First-principles data

When TS2 for the aqueous H2O2 oxidation of the In-As bond in the In(OH)2(H2O)-AsH2 cluster model of InAs (3 further explicit waters, etchant at 1 mol/L, multistep oxidation; at this point: In-As breaks) is calculated with ωB97M-V/SMD//B3LYP-D4, the Wiberg bond order (WBO) of the indium–arsenic bond to the leaving group is 0.23, the IAO partial charge of the central In is 1.51 e and the IAO charge on the leaving As is 0.64 e.